Task: estimate the r2SCAN result for an O atom (bonded to 2 Ga and 2 Zn; to 1 Ga and 2 Zn without the defect; 3.90 Å from the defect) at an O vacancy holding two H (charge 0; as two H on metals; the missing O was bonded to 2 Ga and 1 Zn; nearest metals Ga at 1.8 Å, Zn at 2.0 Å, Zn at 3.0 Å, Zn at 3.1 Å and Ga at 3.2 Å) in amorphous gallium-zinc oxide (1:1 Ga:Zn) (remark: such values missed their lab check; a learned potential made the glass; includes a lasting rearrangement of the glass).
Answer: ¹⁷O quadrupole coupling constant (C_Q) -3.93 MHz and η (EFG) 0.49

Task: estimate the r2SCAN result for an O atom (bonded to 1 In and 3 Zn; 3.47 Å from the defect) (the higher in coupling of 2 such) at an O vacancy with one H 4.2 Å away (charge -1; as H on metal; the missing O was bonded to 2 In and 2 Zn; the metals nearest to the vacant site are In at 1.6 Å, Zn at 2.0 Å, Zn at 2.5 Å, In at 3.1 Å and Zn at 3.3 Å) in amorphous indium-zinc oxide (1:2 In:Zn) (remark: such values missed their lab check; a learned potential made the glass; it may ionize in a larger cell; metals trap two of the electrons, and in HSE06 such forms are almost never as stable as charge +1).
Answer: ¹⁷O quadrupole coupling constant (C_Q) -1.75 MHz and η (EFG) 0.88

Q: What does LAK on r2SCAN geometries give for an O atom (bonded to 3 Ga; 2.93 Å from the defect) at an O vacancy holding two H (charge +2; as one H on metal and a hydroxyl; the missing O was bonded to 3 Ga; nearest metals Ga at 1.8 Å, Ga at 1.8 Å, Ga at 2.3 Å, Ga at 2.9 Å and Ga at 3.3 Å) in Ga2O3 (amorphous) (remark: such values missed their lab check; a learned potential made the glass)?
A: The ¹⁷O quadrupole coupling constant (C_Q) is 5.11 MHz.

Task: estimate the LAK on r2SCAN geometries result for an O atom (bonded to 1 In and 2 Ga at 1.84 to 2.20 Å) in amorphous indium-gallium oxide (2:1 In:Ga) (quenched, defect-free, sample ID 6) (remark: such values missed their lab check; a learned potential made the glass).
Answer: ¹⁷O quadrupole coupling constant (C_Q) 5.25 MHz

Task: estimate the r2SCAN result for an O atom (of a hydroxyl; neighbours Ga at 1.89 Å (which has 4 O), Zn at 2.03 Å (4 O), Zn at 2.35 Å (3 O); H at 1.002 Å; 1.0 Å from the defect) at interstitial H (charge -1; as a hydroxyl; nearest metals Ga at 2.5 Å, Zn at 2.5 Å, Zn at 2.5 Å, Zn at 2.6 Å and Ga at 2.7 Å) in amorphous gallium-zinc oxide (2:1 Ga:Zn) (remark: such values missed their lab check; a learned potential made the glass; metals trap two of the electrons; includes a lasting rearrangement of the glass; the sign means little, as η is near 1).
Answer: ¹⁷O quadrupole coupling constant (C_Q) -4.46 MHz and η (EFG) 0.88

Q: What does LAK on r2SCAN geometries give for an O atom (bonded to 2 Ga and 1 Zn; 2.74 Å from the defect) at interstitial H (charge +1; as a hydroxyl; nearest metals Ga at 2.4 Å, Ga at 2.4 Å, Ga at 2.4 Å, Ga at 2.5 Å and Ga at 2.9 Å) in amorphous gallium-zinc oxide (5:1 Ga:Zn) (remark: such values missed their lab check; a learned potential made the glass)?
A: The ¹⁷O quadrupole coupling constant (C_Q) is 3.52 MHz.

Q: What does r2SCAN give for an O atom (bonded to 2 In and 2 Ga; 3.83 Å from the defect) at an O vacancy holding two H (charge +2; as one H on metal and a hydroxyl; the missing O was bonded to 2 In and 1 Ga; nearest metals Ga at 1.7 Å, In at 2.3 Å, In at 2.9 Å, In at 3.3 Å and Zn at 3.4 Å) in In-Ga-Zn oxide (amorphous, 3:1:1 metal atomic ratio) (remark: such values missed their lab check; a learned potential made the glass; includes a lasting rearrangement of the glass)?
A: The ¹⁷O quadrupole coupling constant (C_Q) is 3.03 MHz and the η (EFG) is 0.62.

Task: estimate the r2SCAN with semicore states result for an O atom (bonded to 3 In at 2.08 to 2.13 Å) in amorphous indium-zinc oxide (1:1 In:Zn) (quenched, defect-free, sample ID 6) (remark: such values missed their lab check; a learned potential made the glass).
Answer: ¹⁷O quadrupole coupling constant (C_Q) 5.23 MHz

Task: estimate the LAK on r2SCAN geometries result for an O atom (bonded to 4 In at 2.08 to 2.31 Å) in amorphous indium-zinc oxide (2:1 In:Zn) (quenched, defect-free, sample ID 8) (remark: such values missed their lab check; a learned potential made the glass).
Answer: ¹⁷O quadrupole coupling constant (C_Q) -2.71 MHz

Task: estimate the r2SCAN result for an O atom (bonded to 2 Ga and 1 Zn; to 1 In, 2 Ga and 1 Zn without the defect; 2.86 Å from the defect) at an O vacancy (charge +2; the missing O was bonded to 1 In, 1 Ga and 1 Zn; nearest metals Ga at 2.4 Å, In at 2.5 Å, Zn at 2.6 Å, Ga at 2.8 Å and Zn at 3.3 Å) in low-density a-InGaZnO4 model with ρ = 5.24 g·cm⁻³ (remark: such values missed their lab check; a learned potential made the glass).
Answer: ¹⁷O quadrupole coupling constant (C_Q) -3.33 MHz and η (EFG) 0.79

Q: What does LAK on r2SCAN geometries give for an O atom (bonded to 2 In, 1 Ga and 1 Zn at 2.06 to 2.17 Å) in In-Ga-Zn oxide (amorphous, 2:1:2 metal atomic ratio) (quenched, defect-free, sample ID 7) (remark: such values missed their lab check; a learned potential made the glass)?
A: The ¹⁷O quadrupole coupling constant (C_Q) is -2.88 MHz.

Task: estimate the r2SCAN result for an O atom (bonded to 3 In and 1 Zn; to 3 In and 2 Zn without the defect; 2.19 Å from the defect) at an O vacancy holding one H (charge +1; as H on metal; the missing O was bonded to 2 In, 1 Ga and 1 Zn; nearest metals Ga at 1.8 Å, Zn at 2.1 Å, In at 2.2 Å, In at 2.5 Å and In at 3.4 Å) in In-Ga-Zn oxide (amorphous, 3:2:1 metal atomic ratio) (remark: such values missed their lab check; a learned potential made the glass).
Answer: ¹⁷O quadrupole coupling constant (C_Q) -3.39 MHz and η (EFG) 0.50

Task: estimate the HSE06 on r2SCAN geometries result for an O atom (bonded to 3 Zn; 3.07 Å from the defect) at an O vacancy with one H 2.5 Å away (charge -1; as H on metal; the missing O was bonded to 1 Ga and 3 Zn; the metals nearest to the vacant site are Ga at 1.6 Å, Zn at 1.6 Å, Zn at 1.7 Å, Zn at 2.5 Å and Ga at 3.2 Å) in amorphous Ga-Zn oxide (Ga:Zn = 1:5) (remark: such values missed their lab check; a learned potential made the glass; metals trap two of the electrons, and in HSE06 such forms are almost never as stable as charge +1).
Answer: ¹⁷O quadrupole coupling constant (C_Q) 4.37 MHz

Task: estimate the r2SCAN with semicore states result for an O atom (bonded to 1 Ga and 2 Zn at 1.80 to 1.95 Å) in In-Ga-Zn oxide (amorphous, 1:3:6 metal atomic ratio) (quenched, defect-free, sample ID 8) (remark: such values missed their lab check; a learned potential made the glass; the sign means little, as η is near 1).
Answer: ¹⁷O quadrupole coupling constant (C_Q) -3.13 MHz

Task: estimate the LAK on r2SCAN geometries result for an O atom (bonded to 2 In and 1 Zn at 1.92 to 2.07 Å) in amorphous In-Zn oxide (In:Zn = 5:1) (defect-free, quenched sample 4) (remark: such values missed their lab check; a learned potential made the glass).
Answer: ¹⁷O quadrupole coupling constant (C_Q) 4.56 MHz

Task: estimate the LAK on r2SCAN geometries result for an O atom (bonded to 1 In and 2 Ga; 3.62 Å from the defect) at an O vacancy (charge 0; the missing O was bonded to 1 In and 2 Ga; nearest metals Ga at 1.6 Å, Ga at 1.6 Å, In at 2.3 Å, Ga at 3.5 Å and Ga at 3.8 Å) in amorphous In-Ga-Zn oxide (In:Ga:Zn = 2:3:1) (remark: such values missed their lab check; a learned potential made the glass).
Answer: ¹⁷O quadrupole coupling constant (C_Q) 4.58 MHz

Q: What does HSE06 on r2SCAN geometries give for an O atom (bonded to 1 In, 1 Ga and 1 Zn; 3.56 Å from the defect) at an O vacancy with one H 3.1 Å away (charge -1; as H on metal; the missing O was bonded to 2 Ga and 1 Zn; the metals nearest to the vacant site are In at 1.8 Å, Zn at 2.1 Å, Ga at 2.7 Å, In at 3.0 Å and Ga at 3.1 Å) in In-Ga-Zn oxide (amorphous, 1:1:2 metal atomic ratio) (remark: such values missed their lab check; a learned potential made the glass; it may ionize in a larger cell; metals trap two of the electrons, and in HSE06 such forms are almost never as stable as charge +1)?
A: The ¹⁷O quadrupole coupling constant (C_Q) is 4.93 MHz.

Q: What does LAK on r2SCAN geometries give for an O atom (bonded to 3 In; to 4 In without the defect; 3.42 Å from the defect) at interstitial H (charge +1; as a hydroxyl; nearest metals In at 2.4 Å, In at 2.6 Å, Ga at 2.8 Å, In at 2.8 Å and In at 3.0 Å) in amorphous indium-gallium oxide (3:1 In:Ga) (remark: such values missed their lab check; a learned potential made the glass; includes a lasting rearrangement of the glass)?
A: The ¹⁷O quadrupole coupling constant (C_Q) is 4.25 MHz.

Task: estimate the r2SCAN with semicore states result for an O atom (bonded to 2 Ga and 1 Zn at 1.83 to 2.00 Å) (the higher in coupling of 2 such) in amorphous gallium-zinc oxide (1:2 Ga:Zn) (quenched, defect-free, sample ID 4) (remark: such values missed their lab check; a learned potential made the glass).
Answer: ¹⁷O quadrupole coupling constant (C_Q) 5.40 MHz

Q: What does LAK on r2SCAN geometries give for an O atom (bonded to 1 In and 2 Ga; 2.81 Å from the defect) at an O vacancy holding one H (charge -1; as H on metal; the missing O was bonded to 1 In and 2 Ga; nearest metals In at 1.8 Å, Ga at 2.0 Å, Ga at 2.2 Å, Ga at 3.3 Å and Ga at 3.5 Å) in amorphous In-Ga oxide (In:Ga = 1:5) (remark: such values missed their lab check; a learned potential made the glass; metals trap two of the electrons, and in HSE06 such forms are almost never as stable as charge +1)?
A: The ¹⁷O quadrupole coupling constant (C_Q) is 4.26 MHz.

Task: estimate the LAK on r2SCAN geometries result for an O atom (bonded to 2 Ga and 1 Zn; 2.83 Å from the defect) at an O vacancy (charge 0; the missing O was bonded to 2 Ga and 1 Zn; nearest metals Ga at 1.5 Å, Ga at 1.6 Å, Zn at 2.2 Å, Zn at 3.6 Å and Zn at 3.6 Å) in In-Ga-Zn oxide (amorphous, 1:4:1 metal atomic ratio) (remark: such values missed their lab check; a learned potential made the glass).
Answer: ¹⁷O quadrupole coupling constant (C_Q) 4.23 MHz

Q: What does LAK on r2SCAN geometries give for an O atom (bonded to 4 In; 2.57 Å from the defect) at an O vacancy holding one H (charge -1; as H on metal; the missing O was bonded to 3 In and 1 Ga; nearest metals In at 1.8 Å, Ga at 1.9 Å, In at 2.4 Å, In at 2.8 Å and In at 3.4 Å) in In-Ga-Zn oxide (amorphous, 10:1:1 metal atomic ratio) (remark: such values missed their lab check; a learned potential made the glass; it may ionize in a larger cell; metals trap two of the electrons, and in HSE06 such forms are almost never as stable as charge +1)?
A: The ¹⁷O quadrupole coupling constant (C_Q) is -3.35 MHz.

Task: estimate the LAK on r2SCAN geometries result for an O atom (bonded to 2 In and 1 Ga; 3.95 Å from the defect) at interstitial H (charge +1; as a hydroxyl; nearest metals Ga at 2.5 Å, Ga at 2.7 Å, Ga at 2.7 Å, In at 2.7 Å and Ga at 3.3 Å) in amorphous indium-gallium oxide (1:2 In:Ga) (remark: such values missed their lab check; a learned potential made the glass).
Answer: ¹⁷O quadrupole coupling constant (C_Q) 5.18 MHz

Task: estimate the LAK on r2SCAN geometries result for an O atom (neighbours Zn at 1.90 Å (which has 3 O), Zn at 1.92 Å (3 O), Zn at 1.98 Å (4 O), Zn at 2.01 Å (4 O); 3.5 Å from the defect) at an O vacancy holding one H (charge +1; as H on metal; the missing O was bonded to 1 In and 3 Zn; nearest metals In at 2.0 Å, Zn at 2.1 Å, Zn at 2.3 Å, Zn at 3.1 Å and Zn at 3.2 Å) in amorphous indium-zinc oxide (1:5 In:Zn) (remark: such values missed their lab check; a learned potential made the glass).
Answer: ¹⁷O quadrupole coupling constant (C_Q) -1.95 MHz and η (EFG) 0.40